DFT results

compound, symmetry, method, colour CIELAB (L*), colour CIELAB (a*), colour CIELAB (b*), colour CIELAB (C*)
Y6Ni2Ir, Immm, r²SCAN, 79, 0.00, 3, 3
Y4NbN5, I4, r²SCAN, 42, 8, -15, 17
MgPdAg, Cm, r²SCAN, 83, 1, 7, 8
Zr2IrAl, P2_1/m, r²SCAN, 77, -1, 5, 5
monoclinic Nb6C5, C2/m, r²SCAN, 81, 0.00, 6, 6
Ta2VW5, I4/mmm, r²SCAN, 79, 2, 1, 2
TiVMn2, P4/mmm, r²SCAN, 75, 2, 2, 3
BaPd3Sb2, C2/m, r²SCAN, 70, 1, 3, 3
Ba5SrZn4, P4/mmm, r²SCAN, 81, 0.00, -4, 4
LaAu2GaGe, P4/nmm, r²SCAN, 77, -1, 1, 1
BaCuGa3, Cmcm, r²SCAN, 78, 3, 3, 4
Ba3Ag, Immm, r²SCAN, 72, 3, 2, 4
CaIr2Ge2, P4/nmm, r²SCAN, 78, 4, 4, 6
Ti3AuIn2, P4/mmm, r²SCAN, 74, 2, -2, 2
Pt7Ag4, C2/m, r²SCAN, 87, 1, 6, 6
Li4Au5, I4/mmm, r²SCAN, 85, 0.00, 9, 9
La2Ni3AgGe4, P-4m2, r²SCAN, 73, -2, 4, 5
ordered Ta0.5Nb0.5WB2, Pmm2, r²SCAN, 77, 0.00, 5, 5
Cu2Ag3In4, C2/m, r²SCAN, 88, 1, 3, 3
CsCl-type ScAu, -, r²SCAN, 63, 18, 7, 19
ZrTaNb2, Fm-3m, r²SCAN, 73, 14, -2, 14
CaZrCu4Al2, P-6m2, r²SCAN, 75, -1, 0.00, 1
GdPt2Sn, P6_3/mmc, r²SCAN, 69, 7, 4, 8
Sc2CoAuC, P4/mmm, r²SCAN, 72, -3, -4, 5
Mg5Zn2In, I4/mcm, r²SCAN, 93, 0.00, 0.00, 0.00
Sc6Pt5Zn, Immm, r²SCAN, 73, 7, 25, 26
Y8NiSe3S4, R-3m, r²SCAN, 62, 8, 13, 15
Ni5SiP, P4/mmm, r²SCAN, 81, -1, 5, 5
Ca4Ag2AuZn, R-3m, r²SCAN, 75, 3, 1, 3
Pt8Cu2In, C2/m, r²SCAN, 86, 0.00, 4, 4
Ni4IrPd3, I4/mmm, r²SCAN, 87, 1, 4, 4
CrMnAl4, P4/mmm, r²SCAN, 75, 1, -6, 6